Simulation summary

1. GaS (space group C2/m), sheet, 1 layer: DFT (LDA) conduction band minimum below the vacuum level 3.89 eV
2. B3C2Gd2 (space group Cmmm, No. 65): r2SCAN+SOC density of states within about 0.2 eV of the Fermi energy 0.261 states/eV per atom, highest spin moment of any atom 6.795 Bohr magnetons, maximum absolute local orbital moment 0.008 Bohr magnetons
3. Ga6Se5Te (space group P3m1, No. 156), neutral vacant selenium site (site 3 of 5), periodic cell with 36 atoms: HSE06+D3(BJ) theoretical largest spacing between adjacent energy levels near the Fermi level 0.644 eV, theoretical HOMO-LUMO gap 0.644 eV
4. cesium trifluoromethanolate (space group P21/c, No. 14): DFT (r2SCAN) heat of formation -2.17 eV atom⁻¹
5. Co2PdPt (space group P4/mmm, No. 123): hybrid DFT (HSE06) (remark: doubtful: the cells may be in different spin or electronic states, so their differences needn't come from the stated change) total magnetic moment per atom 1.25 Bohr magnetons per atom
6. Ca2RhZn3 (space group P63/mmc, No. 194): DFT (PBEsol) heat of formation -0.40 eV atom⁻¹
7. SiY2Zn5 (space group P21/m, No. 11), substitutional aluminum impurity at the zinc site (3-fold site), on 1 of 20 sublattice sites: hybrid DFT (HSE06) energy of substitution -0.22 eV
8. Al2CTa3 (space group P4132, No. 213), substitutional nickel impurity at the aluminum site, on 1 of 16 sublattice sites: DFT (PBEsol) (remark: doubtful) energy of substitution -0.62 eV
9. O9YZr4 (space group P1, No. 1), neutral vacant oxygen site (site 9 of 9), 28-atom host supercell, chemical potentials taken from the elemental phases: DFT (r2SCAN) E_f 5.99 eV
10. KLiMgO2 (space group C2/m), neutral Li-on-K antisite, 30-atom cell, from the pure elements: DFT (PBEsol) E_f -0.11 eV
11. (1 1 0)-oriented CaSr8 surface (space group I4/mmm, No. 139), 17.6 Å thick film: hybrid DFT (HSE06) theoretical Eg 0.00 eV
12. (1 1 0)-oriented Al2AsSb surface (space group Amm2, No. 38), 7.7 Å thick film: hybrid DFT (HSE06) density of states within about 0.2 eV of the Fermi energy 0.086 states/eV per atom
13. CaClFeO2 (space group C2/m, No. 12): HSE03 (remark: not the ground state) highest spin moment of any atom 4.033 Bohr magnetons
14. (1 0 0)-oriented KCO2H surface (space group Cmcm, No. 63), 5.8 Å thick film: HLE17 VBM depth below vacuum 8.76 eV
15. H2LiN (space group C2/c, No. 15), 2D sheet, 1 monolayer: DFT (LDA) direction-averaged hole mass mh (harmonic mean) 1.019 m0
16. (0 1 0)-oriented LaO6ScY2 surface (space group Cm, No. 8), 7.4 Å thick film: hybrid DFT (HSE06) mean nearest-neighbour (NN) spacing 2.113 Å, geometric slab thickness excluding atomic radii 6.195 Å, minimum atomic pair distance r_min 1.963 Å